DFT results

formula & space group & method & result \\
\hline
Zn2SnO4 & P4122 & r²SCAN & dE_g/dT due to thermal expansion at 300 K -0.13 meV/K; zero-point lattice expansion (ZPLE) contribution to the band gap ZPR -38 meV; thermal expansion (TE) correction to the static-lattice bandgap at 300 K -60 meV \\
Cu2BeSiS4 & No. 121 & r²SCAN & temperature derivative of the energy gap at 300 K -0.13 meV/K; ΔEg(ZPR) -95 meV; band gap renormalization at 300 K -104 meV; Eg(300 K) − Eg(0 K) -9 meV; average electronic contribution to the dielectric constant 6.60 \\
Sr2ZrO4 & No. 55 & r²SCAN & fixed-lattice el-ph contribution to dE_g/dT at 300 K -0.68 meV/K; electron-phonon zero-point renormalization of the band gap (fixed lattice) -491 meV; electron-phonon renormalization of the band gap at 300 K (fixed lattice) -589 meV \\
ZnSe (zinc monoselenide) & - & r²SCAN & fixed-lattice el-ph contribution to dE_g/dT at 300 K -0.36 meV/K; electron-phonon zero-point renormalization of the band gap (fixed lattice) -60 meV; electron-phonon renormalization of the band gap at 300 K (fixed lattice) -140 meV \\
scheelite-type zirconium orthogermanate & - & r²SCAN & dE_g/dT due to thermal expansion at 300 K -0.09 meV/K; zero-point lattice expansion (ZPLE) contribution to the band gap ZPR -40 meV; thermal expansion (TE) correction to the static-lattice bandgap at 300 K -53 meV \\
2H-WTe2 & P63/mmc & r²SCAN & fixed-lattice el-ph contribution to dE_g/dT at 300 K -0.32 meV/K; electron-phonon zero-point renormalization of the band gap (fixed lattice) -27 meV; electron-phonon renormalization of the band gap at 300 K (fixed lattice) -101 meV \\
Cu2ZnSiS4 & Pc & r²SCAN & temperature derivative of the energy gap at 300 K -0.48 meV/K; ΔEg(ZPR) -139 meV; band gap renormalization at 300 K -223 meV; Eg(300 K) − Eg(0 K) -84 meV; average electronic contribution to the dielectric constant 6.70 \\
Cd4SeS3 & No. 31 & r²SCAN & temperature derivative of the energy gap at 300 K -0.40 meV/K; ΔEg(ZPR) -90 meV; band gap renormalization at 300 K -175 meV; Eg(300 K) − Eg(0 K) -85 meV; average electronic contribution to the dielectric constant 5.60 \\
Ga3AlO6 & No. 148 & r²SCAN & temperature derivative of the energy gap at 300 K -0.86 meV/K; ΔEg(ZPR) -619 meV; band gap renormalization at 300 K -742 meV; Eg(300 K) − Eg(0 K) -123 meV; average electronic contribution to the dielectric constant 3.70 \\
arsenopyrite-type FeAsTe & - & r²SCAN & temperature derivative of the energy gap at 300 K -0.34 meV/K; ΔEg(ZPR) -70 meV; band gap renormalization at 300 K -134 meV; Eg(300 K) − Eg(0 K) -64 meV; average electronic contribution to the dielectric constant 21.30 \\
InAlSb2 & I-42d & r²SCAN & fixed-lattice el-ph contribution to dE_g/dT at 300 K -0.30 meV/K; electron-phonon zero-point renormalization of the band gap (fixed lattice) -29 meV; electron-phonon renormalization of the band gap at 300 K (fixed lattice) -100 meV \\
orthorhombic strontium zirconium trioxide & No. 62 & r²SCAN & fixed-lattice el-ph contribution to dE_g/dT at 300 K -0.42 meV/K; electron-phonon zero-point renormalization of the band gap (fixed lattice) -531 meV; electron-phonon renormalization of the band gap at 300 K (fixed lattice) -594 meV \\
zinc-blende carborundum & - & r²SCAN & dE_g/dT due to thermal expansion at 300 K 0.00 meV/K; zero-point lattice expansion (ZPLE) contribution to the band gap ZPR 5 meV; thermal expansion (TE) correction to the static-lattice bandgap at 300 K 6 meV \\
MgZnSe2 & No. 115 & r²SCAN & temperature derivative of the energy gap at 300 K -0.66 meV/K; ΔEg(ZPR) -118 meV; band gap renormalization at 300 K -253 meV; Eg(300 K) − Eg(0 K) -135 meV; average electronic contribution to the dielectric constant 5.20 \\
InGaAs2 & I-42d & r²SCAN & temperature derivative of the energy gap at 300 K -0.30 meV/K; ΔEg(ZPR) -50 meV; band gap renormalization at 300 K -109 meV; Eg(300 K) − Eg(0 K) -59 meV; average electronic contribution to the dielectric constant 12.20 \\
HfS3 (hafnium trisulphide) & No. 11 & r²SCAN & fixed-lattice el-ph contribution to dE_g/dT at 300 K -0.21 meV/K; electron-phonon zero-point renormalization of the band gap (fixed lattice) -66 meV; electron-phonon renormalization of the band gap at 300 K (fixed lattice) -104 meV \\
SrZn2As2 & P-3m1 & r²SCAN & fixed-lattice el-ph contribution to dE_g/dT at 300 K -0.08 meV/K; electron-phonon zero-point renormalization of the band gap (fixed lattice) -36 meV; electron-phonon renormalization of the band gap at 300 K (fixed lattice) -51 meV \\
Ba2GeSe4 & No. 11 & r²SCAN & temperature derivative of the energy gap at 300 K -0.66 meV/K; ΔEg(ZPR) -152 meV; band gap renormalization at 300 K -328 meV; Eg(300 K) − Eg(0 K) -176 meV; average electronic contribution to the dielectric constant 5.50 \\
BaSi4O9 & No. 188 & r²SCAN & fixed-lattice el-ph contribution to dE_g/dT at 300 K -0.70 meV/K; electron-phonon zero-point renormalization of the band gap (fixed lattice) -614 meV; electron-phonon renormalization of the band gap at 300 K (fixed lattice) -735 meV \\
enargite-type copper(I) tetrathiophosphate & - & r²SCAN & temperature derivative of the energy gap at 300 K -0.49 meV/K; ΔEg(ZPR) -124 meV; band gap renormalization at 300 K -208 meV; Eg(300 K) − Eg(0 K) -84 meV; average electronic contribution to the dielectric constant 8.70 \\
3C-aluminium nitride & - & r²SCAN & fixed-lattice el-ph contribution to dE_g/dT at 300 K -0.34 meV/K; electron-phonon zero-point renormalization of the band gap (fixed lattice) -353 meV; electron-phonon renormalization of the band gap at 300 K (fixed lattice) -405 meV \\
nowackiite (Cu6Zn3As4S12) & - & r²SCAN & dE_g/dT due to thermal expansion at 300 K -0.03 meV/K; zero-point lattice expansion (ZPLE) contribution to the band gap ZPR -7 meV; thermal expansion (TE) correction to the static-lattice bandgap at 300 K -12 meV \\
rock-salt scandium(III) nitride & - & r²SCAN & fixed-lattice el-ph contribution to dE_g/dT at 300 K 0.20 meV/K; electron-phonon zero-point renormalization of the band gap (fixed lattice) -31 meV; electron-phonon renormalization of the band gap at 300 K (fixed lattice) 4 meV \\
Mg3WN4 & Pmn21 & r²SCAN & temperature derivative of the energy gap at 300 K -0.66 meV/K; ΔEg(ZPR) -460 meV; band gap renormalization at 300 K -572 meV; Eg(300 K) − Eg(0 K) -112 meV; average electronic contribution to the dielectric constant 4.60 \\